DFT results

Crystal  Symmetry  Case  Method  Remark  Electron work function [eV]
lautite (CuAsS)  Pnma  (001) surface, 5.4 Å film  DFT-LDA  doubtful  4.79
VSe2  -  Br substituting for Se in a sheet, 7.14% Br  DFT (PBE)  doubtful  5.02
Ru3NbTa2  P4/mmm  (110) surface plane, d_slab = 6.4 Å  DFT (PBEsol)  -  4.62
Ta2Zr3C5  R-3m  (100) surface plane, d_slab = 11.2 Å  DFT (PBE)  -  4.60